DFT results

DFT-PBEsol gives rhombohedral BiCd<sub>2</sub>O<sub>6</sub>Y (space group No. 146) a volume of 13.8 Å³/atom.
DFT-PBEsol predicts that rhombohedral ordered ZnGa<sub>1.5</sub>Al<sub>0.5</sub>O<sub>4</sub> (space group No. 166) (biaxial ε<sub>∥</sub> = +3%, (0001) plane) has a volume of 10.5 Å³/atom.
SevenNet-l3i5 (machine-learned potential) predicts that tetragonal Pb<sub>2</sub>Ru (space group No. 140) has a volume of 22.6 Å³/atom.
BEEF-vdW gives orthorhombic Br<sub>3</sub>ClGeRb<sub>2</sub> (space group No. 71) a volume of 37.5 Å³/atom.
AM05 gives tetragonal ordered Ba<sub>0.5</sub>Ca<sub>0.5</sub>WO<sub>4</sub> (space group No. 82) a volume of 15.0 Å³/atom.
DFT-r2SCAN predicts that rhombohedral CIn<sub>2</sub>O (space group No. 166) has a volume of 14.8 Å³/atom.
DFT-r2SCAN gives tetragonal AlCaSr<sub>2</sub> (space group No. 99) a volume of 40.0 Å³/atom.
DFT-PBEsol predicts that triclinic ordered Al<sub>2</sub>Se<sub>2.5</sub>S<sub>0.5</sub> (space group No. 1) has a volume of 23.9 Å³/atom.